1. Cr2TaBC [Pmc2_1], with the lattice vectors of TaMo2BC: MN15-L net magnetization 0.66 μ_B/atom
2. lithium uranium selenide (Li2USe3) [C2/m]: DFT-PBEsol net magnetization 0.33 μ_B/atom
3. molybdenum tantalum vanadium selenide (Mo2TaVSe8) [Pmm2]: DFT (r2SCAN) net magnetization 0.07 μ_B/atom
4. Mn4GeC2As [P-6m2]: hybrid DFT (HSE06) net magnetization 1.75 μ_B/atom
5. gadolinium indium sulfide (GdInS2) [R-3m]: DFT (LDA) net magnetization 1.75 μ_B/atom
6. ruthenium cobalt silicide (Ru2CoSi) [F-43m]: optB88-vdW net magnetization 0.58 μ_B/atom
7. MgVO3 [Cmcm]: vdW-DF2 net magnetization 0.20 μ_B/atom
8. intermetallic Rh8Co [I4/mmm], under 4 GPa: DFT-PBEsol net magnetization 0.16 μ_B/atom